Computed values

formula, symmetry, functional, result
thortveitite-type copper(II) pyroarsenate, -, constrained RPA (on PBEsol's bands without spin), constrained-RPA on-site interaction U for the frontier d manifold 4.6 eV; intra-atomic exchange parameter J_cRPA for the frontier d states 0.48 eV; correlation strength U/W of the frontier d bands from constrained RPA 1.95; interionic electron-transfer cost normalised to the hopping-induced spread of the orbitals 3.24
AgKTe, "P63/mmc, #194", r²SCAN, heat of formation -0.8 eV atom⁻¹
W2Ta2HfC5, "P63/mmc, #194", r²SCAN, heat of formation -0.4 eV atom⁻¹
ScNiSr2O6, "Fm-3m, #225", r²SCAN+U, net magnetization 0.1 μ_B/atom